{"formula": "InGaZnO4 quenched into the amorphous state at 270 K ps⁻¹", "case": "H atom (neighbours Zn at 1.69 Å (which has 4 O), In at 1.94 Å (5 O); nearest O at 2.39 and 2.48 Å) at an O vacancy holding one H (charge 0; as H on metal; the missing O was bonded to 1 In, 1 Ga and 1 Zn; nearest metals Zn at 1.7 Å, In at 2.1 Å, Ga at 2.5 Å, Zn at 3.2 Å and Zn at 3.5 Å)", "xc": "HSE06 on r2SCAN geometries", "remark": "not checked against measurements; a learned potential made the glass; this form is never the stable one in HSE06", "isotropic ¹H HFCC [MHz]": 6.8, "smallest-magnitude eigenvalue of the ¹H hyperfine matrix [MHz]": 5.9, "principal value of A(¹H) with the second-largest magnitude [MHz]": 6.0, "largest-magnitude eigenvalue of the ¹H hyperfine matrix [MHz]": 8.6}